Relaxed structures from a DFT study of a Si vacancy near the interface of SiO2 on 4H-SiC(1-100)

They can include metastable forms and reference structures, such as a clean host or a free molecule. Learned potentials proposed many of the starting structures, and made any amorphous part.

A periodic cell (C80H4O69Si111), relaxed in r2SCAN:
264
Lattice="12.3112 0 0 0 10.0772 0 -0.1149 0.7693 25.09" pbc="T T T"
Si 4.557 5.287 0.148
C 4.635 7.203 0.141
Si 7.65 5.178 0.177
C 7.784 7.083 0.2
C 1.523 7.199 0.233
H 3.073 10.045 0.158
Si 10.782 5.161 0.336
Si 1.512 5.309 0.302
C 10.768 7.053 0.358
C 6.104 4.59 1.04
Si 6.192 7.786 1.046
Si 0.019 2.669 1.149
Si 6.129 2.706 1.125
Si 3.062 2.799 1.105
C 9.185 4.558 1.115
Si 3.091 7.779 1.119
C 6.201 9.67 1.147
Si 9.218 2.714 1.215
C 0.023 4.554 1.163
C 3.07 4.692 1.167
Si 0.001 7.779 1.168
Si 9.243 7.775 1.189
C 3.08 9.648 1.183
C 9.226 9.671 1.167
C 12.269 9.658 1.18
Si 1.537 0.213 2.027
Si 4.628 0.222 2.01
C 1.566 2.106 2.019
C 4.586 2.12 1.994
Si 7.698 0.207 2.077
Si 10.758 0.204 2.083
C 7.667 2.104 2.058
C 10.778 2.099 2.061
C 6.186 7.135 2.846
Si 0.012 5.22 2.936
Si 6.147 5.236 2.863
Si 9.217 5.232 2.904
Si 3.09 5.27 2.931
C 0.012 7.122 2.93
C 9.243 7.128 2.94
C 3.097 7.158 2.907
Si 1.559 2.728 3.804
Si 4.612 2.733 3.79
Si 7.688 2.727 3.82
Si 10.78 2.723 3.823
C 1.559 4.617 3.822
C 4.628 4.623 3.799
C 7.682 4.615 3.792
C 10.767 4.611 3.802
Si 1.556 7.768 3.809
Si 4.645 7.774 3.775
Si 7.702 7.757 3.804
Si 10.786 7.752 3.825
C 7.704 9.645 3.836
C 10.775 9.641 3.841
C 1.545 9.656 3.808
C 4.635 9.663 3.791
Si 0.013 0.206 4.703
Si 3.093 0.208 4.689
Si 6.16 0.213 4.698
Si 9.241 0.201 4.721
C 0.015 2.102 4.693
C 3.09 2.104 4.697
C 6.151 2.108 4.691
C 9.237 2.099 4.708
Si 1.562 5.248 5.594
Si 7.701 5.248 5.579
Si 10.782 5.245 5.581
Si 4.64 5.253 5.579
C 1.561 7.144 5.591
C 7.71 7.142 5.586
C 10.789 7.137 5.599
C 4.648 7.15 5.567
Si 0.015 2.727 6.466
Si 3.097 2.731 6.472
Si 6.168 2.741 6.465
Si 9.248 2.729 6.482
C 0.016 4.617 6.461
C 3.107 4.621 6.488
C 6.168 4.627 6.475
C 9.247 4.615 6.467
Si 0.016 7.764 6.487
Si 3.107 7.767 6.469
Si 6.181 7.776 6.474
Si 9.252 7.763 6.482
C 0.02 9.651 6.476
C 3.099 9.657 6.473
C 6.169 9.664 6.469
C 9.248 9.653 6.495
C 1.548 2.099 7.348
Si 7.7 0.234 7.354
C 4.641 2.113 7.351
C 7.703 2.127 7.363
C 10.797 2.099 7.37
Si 1.557 10.283 7.358
Si 4.638 10.295 7.362
Si 10.8 10.28 7.366
Si 0.017 5.254 8.233
Si 3.119 5.248 8.277
Si 9.253 5.234 8.25
Si 6.186 5.262 8.259
C 3.114 7.145 8.257
C 9.248 7.122 8.27
C -0.007 7.153 8.266
C 6.195 7.158 8.258
Si 1.543 2.715 9.116
Si 4.657 2.745 9.118
C 1.548 4.606 9.121
C 10.814 4.619 9.127
C 7.714 4.657 9.141
Si 1.557 7.758 9.123
Si 4.667 7.774 9.14
Si 7.744 7.813 9.146
C 1.56 9.645 9.14
C 10.812 9.648 9.15
C 4.652 9.661 9.14
C 7.701 9.693 9.111
Si 10.799 2.719 9.155
Si 7.716 2.76 9.152
C 4.668 4.633 9.19
Si 10.72 7.78 9.187
C 3.104 2.078 9.931
C 6.173 2.14 10.04
C 9.251 2.098 10.015
Si 0.026 10.274 10.036
Si 3.107 10.259 10.014
Si 6.18 10.331 10.032
Si 9.26 10.297 9.978
C 0.037 2.091 10.078
O 11.139 6.945 10.728
Si 10.792 5.143 10.932
Si 1.547 5.222 10.889
Si 7.829 5.306 10.938
C 1.59 7.12 10.911
C 4.703 7.16 10.917
Si 4.721 5.269 11.011
C 7.768 7.352 11.06
C 8.918 8.246 11.088
Si 3.078 2.724 11.636
C 9.297 4.642 11.739
Si 0.052 7.708 11.732
C 9.155 9.557 11.74
Si 6.156 2.771 11.829
Si 9.279 2.795 11.786
C 3.077 4.614 11.753
Si 3.155 7.725 11.772
C -0.019 9.549 11.807
C 3.108 9.596 11.805
C 6.161 9.756 11.822
Si 0.016 2.704 11.897
C 0.003 4.601 11.858
C 6.317 4.678 11.924
Si 6.132 7.884 11.891
C 1.635 2.018 12.644
C 10.758 1.999 12.652
C 4.549 2.171 12.651
C 7.725 2.21 12.736
Si 1.569 10.182 12.674
Si 10.74 10.186 12.682
Si 4.608 10.355 12.69
Si 7.712 10.251 12.773
O 3.233 6.96 13.231
O 12.007 7.038 13.165
Si 2.909 5.375 13.451
Si -0.039 5.454 13.536
O 5.985 7.539 13.508
H 10.689 2.325 13.7
Si 7.202 4.776 13.671
O 7.771 3.18 13.858
O 2.097 2.458 13.975
O 8.041 6.214 13.995
O 7.862 9.182 14.033
O 1.447 5.327 14.131
H 4.623 9.9 14.098
Si 3.724 2.811 14.181
O 1.644 9.623 14.195
O 10.739 9.732 14.26
O 3.811 4.434 14.401
Si 7.346 7.662 14.428
O 11.28 5.019 14.733
O 6.216 4.755 14.948
O 4.227 2.129 15.536
Si 1.623 8.922 15.654
O 2.641 7.653 15.777
Si 11.025 9.347 15.82
O 0.082 8.464 15.912
O 7.328 7.78 16.048
Si 11.213 4.631 16.308
O 10.883 3.047 16.415
Si 5.93 5.045 16.491
O 4.943 6.34 16.525
O 9.754 8.602 16.463
O 11.323 0.559 16.743
O 2.117 10.029 16.745
Si 3.846 7.455 16.865
Si 4.072 2.802 17.003
O 10.017 5.428 17.024
O 2.802 3.799 17.052
O 0.32 4.878 17.088
O 4.462 8.97 17.105
O 7.346 5.209 17.199
Si 8.343 8.312 17.223
O 5.323 3.763 17.281
Si 11.556 1.975 17.425
O 0.798 2.365 17.664
Si 3.413 10.08 17.734
Si 1.389 3.874 17.804
O 3.974 1.504 17.965
Si 8.705 5.497 17.973
O 7.703 9.634 17.962
O 3.133 7.036 18.263
O 8.576 7.103 18.322
O 10.935 2.104 18.907
O 8.821 4.338 19.123
O 3.026 9.524 19.207
O 1.683 4.302 19.336
Si 7.984 10.184 19.494
Si 3.263 7.96 19.59
O 9.556 9.744 19.589
O 7.857 1.763 19.783
O 4.777 7.775 20.121
Si 8.518 3.233 20.307
O 11.668 8.125 20.363
Si 11.23 2.136 20.506
O 6.985 9.296 20.467
O 2.068 7.519 20.555
Si 10.64 9.35 20.722
Si 1.147 4.313 20.864
O 0.156 3.042 21.003
Si 6.078 8.047 21.044
O 11.503 10.695 21.009
O 9.868 2.782 21.088
O 0.323 5.701 21.096
Si 0.569 7.306 21.112
O 6.902 6.654 21.214
O 7.76 4.173 21.432
O 2.403 4.138 21.918
O 9.642 8.992 21.933
Si 7.785 5.646 22.146
O 9.222 6.438 22.327
O 5.474 8.32 22.511
O 0.592 7.899 22.603
Si 9.356 7.901 23.056
O 2.945 8.971 23.101
Si 2.749 4.516 23.461
Si 1.418 8.801 23.639
Si 4.485 8.934 23.602
O 4.106 5.426 23.725
O 7.315 5.479 23.704
O 0.791 10.319 23.67
O 4.996 10.495 23.72
O 7.675 0.914 23.845
O 10.523 0.89 23.875
O 1.477 5.44 23.89
O 7.983 8.253 23.892
H 10.724 5.514 24.015
O 10.634 8.143 24.03
Si 6.198 1.126 24.54
O 2.878 3.275 24.547
Si 12.011 1.057 24.552
Si 9.099 1.223 24.587
O 5.985 2.736 24.735
O -0.062 2.676 24.756
O 9.108 2.845 24.803

A periodic cell (C80H4O69Si111, charge -2), relaxed in r2SCAN:
264
Lattice="12.3112 0 0 0 10.0772 0 -0.1149 0.7693 25.09" pbc="T T T"
C 4.623 7.21 0.141
Si 7.64 5.182 0.187
Si 4.545 5.293 0.159
C 7.774 7.087 0.202
C 1.507 7.204 0.232
H 3.051 10.053 0.158
Si 10.769 5.166 0.348
Si 1.497 5.314 0.311
C 10.756 7.057 0.362
C 6.091 4.595 1.04
Si 6.116 2.71 1.131
Si 3.047 2.803 1.116
C 9.173 4.562 1.12
Si 3.075 7.785 1.126
Si 6.181 7.791 1.056
C 6.187 9.675 1.148
Si 0.005 2.672 1.158
Si 9.206 2.718 1.224
C 0.009 4.559 1.167
C 3.056 4.697 1.169
Si 9.232 7.779 1.199
Si 12.297 7.783 1.182
C 3.063 9.654 1.181
C 9.213 9.675 1.17
C 12.254 9.662 1.184
Si 1.522 0.217 2.04
Si 4.61 0.227 2.015
C 1.552 2.11 2.021
C 4.571 2.125 1.992
Si 7.685 0.212 2.088
Si 10.744 0.209 2.099
C 7.653 2.109 2.058
C 10.764 2.104 2.064
C 6.173 7.141 2.845
Si 6.134 5.242 2.876
Si 9.205 5.238 2.919
Si 3.073 5.276 2.941
C -0.004 7.127 2.934
C 9.231 7.134 2.942
C 3.078 7.163 2.9
Si -0.003 5.226 2.951
Si 1.541 2.733 3.817
Si 4.596 2.738 3.798
Si 7.675 2.733 3.829
Si 10.767 2.729 3.837
C 1.543 4.622 3.826
C 4.611 4.628 3.796
C 7.668 4.621 3.794
C 10.753 4.617 3.809
Si 1.538 7.772 3.824
Si 4.625 7.779 3.778
Si 7.69 7.762 3.82
Si 10.772 7.757 3.849
C 10.759 9.646 3.847
C 1.526 9.661 3.81
C 4.615 9.669 3.785
C 7.689 9.651 3.835
Si -0.005 0.206 4.726
Si 3.074 0.21 4.699
Si 6.141 0.217 4.7
Si 9.225 0.207 4.738
C 0 2.106 4.697
C 3.074 2.108 4.696
C 6.134 2.113 4.684
C 9.222 2.106 4.707
Si 1.54 5.258 5.612
Si 4.623 5.262 5.588
Si 7.69 5.259 5.595
Si 10.769 5.257 5.605
C 7.699 7.15 5.587
C 10.773 7.145 5.611
C 1.54 7.15 5.588
C 4.624 7.156 5.55
Si -0.003 2.735 6.482
Si 3.079 2.735 6.483
Si 6.153 2.75 6.467
Si 9.236 2.741 6.494
C 0 4.621 6.472
C 3.09 4.625 6.488
C 6.151 4.633 6.468
C 9.235 4.625 6.475
Si -0.005 7.759 6.544
Si 3.085 7.767 6.477
Si 6.158 7.779 6.471
Si 9.241 7.77 6.524
C -0.002 9.654 6.486
C 3.078 9.66 6.471
C 6.144 9.67 6.453
C 9.225 9.663 6.499
C 4.626 2.115 7.346
C 7.685 2.142 7.348
Si 7.669 0.252 7.354
C 1.533 2.101 7.351
C 10.783 2.102 7.367
Si 1.534 10.281 7.373
Si 4.62 10.294 7.364
Si 10.775 10.274 7.395
C 6.161 7.166 8.22
Si -0.004 5.297 8.261
Si 3.102 5.256 8.287
Si 6.177 5.282 8.261
Si 9.238 5.262 8.277
C 3.099 7.148 8.255
C 9.193 7.139 8.281
C -0.011 7.154 8.281
Si 1.527 2.715 9.128
Si 4.646 2.749 9.119
Si 7.704 2.78 9.15
C 1.538 4.602 9.13
C 10.802 4.62 9.143
C 7.696 4.663 9.139
Si 1.52 7.746 9.121
Si 4.657 7.765 9.125
C 1.537 9.642 9.146
C 4.623 9.656 9.132
C 7.634 9.743 9.086
Si 10.778 2.732 9.157
C 4.656 4.632 9.181
Si 7.69 7.863 9.18
C 10.765 9.693 9.165
Si 10.389 7.879 9.519
C 3.094 2.068 9.928
C 9.232 2.126 9.986
C 6.154 2.151 10.032
Si 3.089 10.244 10.01
Si -0.009 10.266 10.039
Si 6.154 10.345 10.01
Si 9.187 10.309 9.999
C 0.026 2.091 10.082
O 11.271 6.83 10.769
Si 1.558 5.214 10.897
Si 7.83 5.335 10.943
C 1.633 7.109 10.921
C 4.729 7.139 10.902
C 9.092 8.215 10.907
Si 10.803 5.132 10.964
Si 4.741 5.252 11.009
C 7.791 7.295 10.95
Si 3.088 2.701 11.634
Si 0.091 7.679 11.748
C 9.226 9.589 11.698
Si 6.169 2.754 11.823
Si 9.283 2.784 11.76
C 3.094 4.59 11.755
C 9.288 4.631 11.761
Si 3.195 7.699 11.768
Si 6.216 7.865 11.788
C -0.01 9.53 11.814
C 3.124 9.573 11.805
C 6.179 9.743 11.783
Si 0.024 2.69 11.903
C 0.026 4.576 11.886
C 6.322 4.644 11.92
C 1.647 1.992 12.641
C 10.77 1.999 12.65
C 4.562 2.136 12.648
C 7.745 2.174 12.711
Si 1.579 10.159 12.658
Si 7.773 10.217 12.682
Si 10.735 10.179 12.685
Si 4.638 10.318 12.674
O 3.271 6.93 13.237
O 12.101 7.035 13.215
Si 2.945 5.345 13.448
O 6.058 7.516 13.424
Si 0.012 5.441 13.545
Si 7.27 4.755 13.62
H 10.687 2.344 13.69
O 7.775 3.136 13.854
O 2.112 2.426 13.98
O 8.099 6.197 14
O 7.903 9.181 13.991
H 4.655 9.861 14.083
Si 3.742 2.774 14.164
O 1.492 5.287 14.159
O 1.66 9.61 14.194
O 10.804 9.755 14.295
O 3.841 4.396 14.41
Si 7.398 7.656 14.359
O 11.323 5.025 14.755
O 6.263 4.761 14.908
O 4.228 2.095 15.536
Si 1.653 8.92 15.645
O 2.674 7.652 15.78
Si 11.062 9.349 15.833
O 7.359 7.785 16
O 0.122 8.468 15.962
Si 11.251 4.629 16.315
O 10.919 3.044 16.429
Si 5.97 5.032 16.439
O 4.975 6.324 16.525
O 9.789 8.6 16.483
O 2.166 10.032 16.733
O 11.342 0.544 16.8
Si 3.881 7.442 16.854
Si 4.109 2.787 16.988
O 2.839 3.783 17.09
O 0.355 4.867 17.112
O 10.062 5.42 17.057
O 4.503 8.952 17.117
O 5.363 3.75 17.241
O 7.38 5.188 17.172
Si 8.354 8.308 17.184
Si 11.58 1.972 17.441
O 0.824 2.353 17.697
Si 3.456 10.076 17.72
Si 1.42 3.86 17.82
O 7.713 9.626 17.949
O 4.03 1.494 17.968
Si 8.721 5.497 17.958
O 3.16 7.025 18.256
O 8.573 7.102 18.3
O 10.947 2.128 18.921
O 8.82 4.346 19.127
O 3.05 9.523 19.196
O 1.698 4.292 19.358
Si 7.984 10.181 19.476
Si 3.273 7.958 19.574
O 9.557 9.757 19.592
O 7.856 1.765 19.773
O 4.779 7.768 20.127
Si 8.514 3.238 20.301
O 11.67 8.136 20.358
Si 11.227 2.147 20.518
O 2.067 7.527 20.533
O 6.983 9.299 20.458
Si 10.639 9.357 20.723
Si 1.147 4.319 20.876
O 0.146 3.056 21.027
Si 6.076 8.053 21.048
O 11.5 10.703 21.015
O 9.857 2.784 21.095
O 0.325 5.712 21.092
Si 0.573 7.317 21.105
O 6.9 6.661 21.223
O 7.752 4.176 21.429
O 2.4 4.145 21.93
O 9.642 8.985 21.93
Si 7.782 5.648 22.152
O 9.221 6.439 22.322
O 5.466 8.337 22.508
O 0.595 7.912 22.592
Si 9.354 7.9 23.06
O 2.936 8.982 23.103
Si 2.739 4.525 23.477
Si 1.408 8.809 23.648
Si 4.476 8.942 23.61
O 4.096 5.435 23.728
O 7.314 5.482 23.706
O 0.775 10.325 23.671
O 4.989 10.504 23.717
O 7.665 0.919 23.848
O 10.509 0.894 23.878
O 1.464 5.45 23.892
O 7.979 8.249 23.888
H 10.71 5.525 24.024
O 10.633 8.143 24.03
O 2.864 3.281 24.55
Si 6.188 1.131 24.55
Si 11.997 1.061 24.564
Si 9.087 1.226 24.599
O 5.973 2.742 24.735
O -0.076 2.68 24.758
O 9.097 2.85 24.806

A periodic cell (C80H4O69Si111, charge +3, net moment 1 μB), relaxed in HSE06:
264
Lattice="12.3112 0 0 0 10.0772 0 -0.1149 0.7693 25.09" pbc="T T T"
Si 4.56 5.287 0.145
C 4.643 7.202 0.145
Si 7.653 5.178 0.177
C 7.791 7.083 0.196
C 1.53 7.198 0.239
H 3.083 10.043 0.165
Si 10.785 5.16 0.34
Si 1.519 5.309 0.304
C 10.771 7.052 0.354
C 6.107 4.59 1.049
Si 6.2 7.784 1.038
Si 0.025 2.667 1.15
Si 6.134 2.707 1.128
Si 3.067 2.803 1.102
C 9.187 4.558 1.126
Si 3.101 7.777 1.109
Si 9.223 2.714 1.22
C 0.027 4.552 1.171
C 3.077 4.692 1.175
Si 0.006 7.777 1.159
Si 9.248 7.773 1.184
C 3.087 9.646 1.189
C 6.206 9.668 1.156
C 9.23 9.669 1.178
C 12.275 9.656 1.19
Si 1.543 0.213 2.018
Si 4.635 0.222 2.004
C 1.573 2.104 2.024
C 4.59 2.12 2.003
Si 7.703 0.208 2.072
Si 10.762 0.204 2.076
C 7.671 2.103 2.069
C 10.782 2.098 2.07
Si 0.018 5.219 2.927
Si 6.152 5.236 2.855
Si 9.221 5.231 2.896
Si 3.098 5.271 2.925
C 0.019 7.12 2.932
C 6.194 7.135 2.851
C 9.249 7.127 2.945
C 3.108 7.157 2.908
Si 1.566 2.726 3.791
Si 4.616 2.733 3.781
Si 7.692 2.73 3.814
Si 10.787 2.724 3.815
C 1.566 4.615 3.823
C 4.636 4.623 3.807
C 7.686 4.617 3.799
C 10.77 4.611 3.806
Si 1.568 7.768 3.785
Si 4.655 7.776 3.759
Si 7.707 7.758 3.787
Si 10.792 7.753 3.804
C 7.709 9.646 3.843
C 10.78 9.64 3.846
C 1.552 9.655 3.81
C 4.642 9.663 3.798
Si 0.02 0.207 4.682
Si 3.098 0.209 4.675
Si 6.165 0.217 4.683
Si 9.246 0.207 4.702
C 0.02 2.099 4.692
C 3.095 2.104 4.7
C 6.157 2.11 4.699
C 9.242 2.102 4.716
Si 1.574 5.246 5.573
Si 7.704 5.25 5.564
Si 10.789 5.244 5.563
Si 4.646 5.254 5.569
C 1.58 7.141 5.577
C 7.719 7.143 5.592
C 10.798 7.137 5.598
C 4.657 7.15 5.572
Si 0.027 2.721 6.444
C 0.022 4.609 6.449
Si 0.044 7.767 6.429
Si 3.116 7.771 6.45
Si 6.186 7.783 6.444
Si 9.261 7.774 6.443
Si 3.101 2.732 6.457
Si 6.167 2.743 6.453
Si 9.254 2.732 6.47
C 3.114 4.623 6.491
C 6.178 4.629 6.487
C 9.25 4.622 6.474
C 0.028 9.65 6.473
C 3.104 9.658 6.475
C 6.173 9.668 6.476
C 9.251 9.658 6.497
Si 4.636 0.225 7.345
Si 7.703 0.244 7.325
C 1.552 2.101 7.347
Si 1.563 10.288 7.342
Si 10.808 10.282 7.334
C 4.646 2.117 7.355
C 7.708 2.134 7.375
C 10.804 2.097 7.372
Si 0.048 5.234 8.192
Si 9.26 5.242 8.23
Si 6.178 5.257 8.248
C 0.055 7.132 8.215
Si 3.123 5.25 8.261
C 3.128 7.147 8.255
C 9.274 7.142 8.287
C 6.201 7.153 8.265
Si 7.727 7.844 9.036
Si 10.85 7.753 9.032
Si 1.552 2.715 9.1
Si 4.649 2.748 9.105
Si 10.826 2.712 9.131
Si 7.709 2.754 9.145
C 1.552 4.608 9.12
C 10.818 4.618 9.104
Si 1.583 7.769 9.107
Si 4.663 7.787 9.123
C 1.556 9.649 9.139
C 4.65 9.668 9.139
C 7.7 9.691 9.122
C 4.672 4.638 9.197
C 7.728 4.673 9.169
C 10.812 9.618 9.155
C 3.104 2.086 9.934
Si 9.256 10.297 9.911
C 6.173 2.148 10.046
C 9.266 2.083 10.01
Si 0.033 10.28 10.035
Si 3.1 10.272 10.005
Si 6.159 10.347 10.018
C 0.039 2.094 10.077
O 11.044 7.021 10.677
Si 1.547 5.234 10.876
Si 10.868 5.198 10.853
C 1.561 7.132 10.901
C 4.695 7.167 10.908
Si 4.688 5.269 11.002
Si 7.749 5.277 10.952
C 7.813 7.343 11.069
C 8.637 8.299 11.489
Si 3.063 2.738 11.635
C 9.316 4.594 11.591
Si 0.024 7.728 11.719
C 9.178 9.497 11.743
Si 9.283 2.706 11.774
Si 6.119 2.765 11.825
C 3.064 4.631 11.75
Si 3.124 7.742 11.767
C -0.033 9.568 11.816
C 3.094 9.611 11.796
C 6.139 9.784 11.823
Si 0.021 2.714 11.882
C -0.008 4.624 11.85
Si 6.032 7.941 11.912
C 6.289 4.671 11.952
C 1.628 2.041 12.658
C 10.758 2.003 12.671
C 4.529 2.191 12.659
C 7.716 2.229 12.733
Si 1.57 10.198 12.696
Si 4.564 10.384 12.701
Si 10.808 10.204 12.781
Si 7.621 10.288 12.832
O 11.91 7.032 13.112
O 3.246 6.981 13.209
Si 2.894 5.407 13.448
Si -0.062 5.475 13.546
O 6.002 7.534 13.49
H 10.69 2.353 13.712
Si 7.105 4.755 13.725
O 7.875 3.232 13.78
O 7.997 6.167 13.947
O 2.078 2.494 13.958
O 7.859 9.174 14.004
O 1.429 5.397 14.102
H 4.622 9.911 14.099
Si 3.699 2.844 14.208
O 1.651 9.613 14.192
O 10.736 9.736 14.31
O 3.788 4.465 14.386
Si 7.351 7.639 14.446
O 11.262 4.994 14.713
O 6.168 4.66 14.992
O 4.231 2.165 15.54
Si 1.646 8.913 15.672
O 2.662 7.646 15.766
O 0.101 8.454 15.9
Si 11.045 9.329 15.89
O 7.365 7.77 16.033
Si 11.213 4.597 16.311
O 10.901 3.011 16.384
O 4.956 6.337 16.505
O 9.763 8.572 16.467
Si 5.912 5.026 16.551
O 2.139 10.023 16.74
O 11.335 0.542 16.78
Si 3.854 7.447 16.878
Si 4.064 2.793 17.04
O 10.006 5.383 17.008
O 2.795 3.784 17.058
O 0.323 4.858 17.059
O 4.471 8.959 17.091
O 7.36 5.202 17.159
O 5.309 3.756 17.337
Si 8.363 8.294 17.259
Si 11.56 1.971 17.449
O 0.8 2.359 17.663
Si 3.428 10.058 17.747
Si 1.383 3.867 17.82
O 3.989 1.479 17.96
Si 8.706 5.459 17.978
O 7.711 9.611 17.963
O 3.145 7.023 18.261
O 8.584 7.065 18.313
O 10.931 2.122 18.912
O 8.79 4.305 19.111
O 3.036 9.501 19.204
O 1.662 4.303 19.34
Si 7.977 10.171 19.51
Si 3.264 7.939 19.602
O 9.544 9.722 19.596
O 7.846 1.745 19.788
O 4.774 7.75 20.128
Si 8.499 3.215 20.318
O 11.665 8.126 20.373
Si 11.221 2.139 20.517
O 2.056 7.511 20.543
O 6.971 9.278 20.456
Si 10.634 9.344 20.731
Si 1.136 4.312 20.877
O 0.144 3.045 21.009
O 11.487 10.697 21.002
O 9.854 2.777 21.088
O 0.319 5.701 21.103
Si 0.563 7.303 21.117
Si 6.071 8.034 21.05
O 6.898 6.648 21.228
O 7.752 4.17 21.431
O 2.395 4.136 21.925
O 9.643 8.984 21.945
Si 7.778 5.637 22.154
O 9.211 6.429 22.346
O 5.473 8.329 22.511
O 0.603 7.897 22.607
Si 9.353 7.892 23.062
O 2.95 8.981 23.118
Si 2.752 4.511 23.463
Si 1.423 8.803 23.637
Si 4.489 8.942 23.601
O 4.106 5.421 23.736
O 7.314 5.47 23.716
O 0.793 10.316 23.685
O 5.002 10.496 23.737
O 7.681 0.916 23.861
O 10.526 0.888 23.895
O 1.482 5.432 23.906
O 7.99 8.25 23.914
H 10.72 5.504 24.022
O 10.628 8.125 24.043
Si 6.204 1.129 24.543
Si 12.015 1.057 24.555
Si 9.103 1.226 24.593
O 2.883 3.276 24.557
O -0.058 2.672 24.771
O 5.99 2.734 24.751
O 9.113 2.843 24.818
